DFT results

formula & symmetry & system & method & remark & result \\
\hline
ZrV2S4Se2 & P-3m1 & -0.75% biaxial strain in the (0001) plane & SCAN+rVV10 & - & volume 20.3 Å³/atom \\
NaInCl4 & I-4 & - & DFT-PBEsol & - & mean electronic relative permittivity 2.430; long-wavelength refractive index (mean over directions) 1.559; birefringence (extraordinary less ordinary index) -0.022 \\
Cu3 In2 Ni1 & #164 & ε$_{biax}$ = +1.2% in the (10$\bar{1}$0) plane & PBEsol+DMFT & - & largest lasting moment of a d shell in the paramagnet 0.043 μB; largest instantaneous moment of a d shell 0.937 μB; mass enhancement of the quasiparticles 1.135 \\
C1 O1 Ta2 & #156 & - & DFT-PBEsol & doubtful & resistivity from phonons at 300 K (in the basal plane) 69.52 μΩ cm; resistivity from phonons at 300 K (along c) 126.8 μΩ cm; electron-phonon coupling constant λ 0.317; electrons' mean free path at 300 K 7.074 nm \\
Al1 Ru1 Ta1 & #107 & - & PET-MAD-S 1.6 (machine-learned potential) & - & formation energy -0.47 eV/atom \\
P1 Se1 Zn1 & #31 & - & DFT-PBEsol & - & resistivity at 300 K 40.8 μΩ cm \\
Pt4GeSi & P4mm & - & DFT (LDA) & - & formation energy -0.45 eV/atom \\
Br1 I5 K2 Li1 Sc1 & #8 & - & DFT-r2SCAN & - & mean electronic relative permittivity 3.776; long-wavelength refractive index (mean over directions) 1.943 \\